{"compound": "YTlGeBr6", "system": "(11-20) film, about 14 Å thick (on the ordered crystal's own axes), with Cl for the outermost Br", "method": "GGA-PBEsol", "valence band maximum below the vacuum level [eV]": 6.4}
{"compound": "orthorhombic BiAgSBr2", "space_group": "Cmcm", "system": "sulfur-site chlorine, substituted fraction x = 1/6", "method": "vdW-DF-cx", "remark": "doubtful: it includes the strain energy of another functional's geometry", "substitution energy E_sub [eV]": 0.2}
{"compound": "rhombohedral Bi2LiK2Cs3", "space_group": "R-3m", "method": "HSE", "calculated energy band gap [eV]": 1.0}
{"compound": "monoclinic Hf3S2Se3Te", "space_group": "Cm", "system": "2D slab, thickness 1 layer", "method": "r2SCAN+SOC", "conduction band minimum below the vacuum level [eV]": 4.8}
{"compound": "orthorhombic CuV3", "space_group": "Cmmm", "system": "(010) surface plane, film thickness 5.8 Å", "method": "HSE", "density of states N(E) averaged over approximately EF ± 0.2 eV [states/eV per atom]": 0.636}
{"compound": "WCo3Al2", "space_group": "P4/mmm", "method": "HSE", "density of states N(E) averaged over approximately EF ± 0.2 eV [states/eV per atom]": 0.170}
{"compound": "SrMg2Zn2", "space_group": "I4/mmm", "system": "(100) surface, 8.8 Å film", "method": "GGA-PBEsol", "calculated energy band gap [eV]": 0.0}
{"compound": "tetragonal Fe2CaSi2", "space_group": "I4/mmm", "system": "silicon-site aluminum, substituted fraction x = 1/10", "method": "GGA-PBEsol", "density of states N(E) averaged over approximately EF ± 0.4 eV [states/eV per atom]": 0.882, "spin polarization near the Fermi level [%]": -42.05, "cell spin magnetic moment [μ_B]": 8.143, "highest spin moment of any atom [μ_B]": 1.047}
{"compound": "orthorhombic BiSnAu2", "space_group": "Pmmn", "system": "(001) surface plane, film thickness 7.8 Å", "method": "WC", "density of states N(E) averaged over approximately EF ± 0.2 eV [states/eV per atom]": 0.468}
{"compound": "Y4InS2", "space_group": "P21/m", "system": "Sn substituting for In, 1 in 4", "method": "r²SCAN", "unit-cell parameter a [Å]": 3.958, "unit cell dimension b [Å]": 13.50, "c-axis lattice parameter [Å]": 6.871, "mean distance between the dopant and its 6 nearest neighbours [Å]": 3.131, "relative variation of the volume per atom [%]": -0.195}
{"compound": "monoclinic MnZrHfSi2", "space_group": "C2/m", "method": "HSE", "mean atomic volume [Å³ per atom]": 16}
{"compound": "orthorhombic Sn3Si6C", "space_group": "Imm2", "method": "MGGAC", "calculated energy band gap [eV]": 0.0}
{"compound": "Sr4Zn2AlSi5", "space_group": "P-6m2", "system": "Hg substituting for Zn, 1 in 6", "method": "r²SCAN", "mean distance between the dopant and its 3 nearest neighbours [Å]": 2.541, "relative variation of the volume per atom [%]": 0.969}
{"compound": "tetragonal CuAg2SbSe4", "space_group": "I-42m", "system": "silver-site lithium, substituted fraction x = 1/8", "method": "r²SCAN", "substitution energy E_sub [eV]": -2.0}
{"compound": "rock-salt NbC", "space_group": "Fm-3m", "experiment": "a = 4.471 Å (cubic)", "method": "r²SCAN", "unit-cell parameter a [Å]": 4.482}
{"compound": "monoclinic BeSrF4", "space_group": "P21/c", "system": "beryllium-site copper, substituted fraction x = 1/8", "method": "HSE", "unit-cell parameter a [Å]": 5.496, "unit cell dimension b [Å]": 8.276, "c-axis lattice parameter [Å]": 8.542, "mean distance between the dopant and its 4 nearest neighbours [Å]": 1.914, "relative variation of the volume per atom [%]": 2.608}